First-principles data

Compound	System	Method	Remark	Stable charge state q at E_F = E_V (4H-SiC) [e]	Most stable charge state when E_F lies at the CBM of 4H-SiC [e]
Si vacancy near the interface of SiO2 on 4H-SiC(11-20)	4H-SiC region, 3.8 Å from interface no. 2, 4 C in the site's first coordination shell	r²SCAN	one site in one model; shallow levels aren't counted; the defect moves or rebonds away from this site	2	-3